| compound | space group | case | theory | 300 K drift mobility [cm2/V·s] | 300 K thermoelectric weighted mobility (μW) [cm2/V·s] | diffusivity at 300 K [cm²/s] | τm(300 K) [fs] | acoustic phonon contribution to resistivity (to the nearest 5%) | m*_cond(300 K) [m_0] |
|---|---|---|---|---|---|---|---|---|---|
| Si | - | positive charge carriers (holes) | PBEsol on HSE06 bands with spin–orbit coupling | 600 | 480 | 16 | 130 | 50 | 0.38 |
| orthorhombic SnSe | Pnma, No. 62 | conduction electrons | PBEsol on HSE06 bands with spin–orbit coupling | 360 | 88 | 9.3 | 45 | 5 | 0.22 |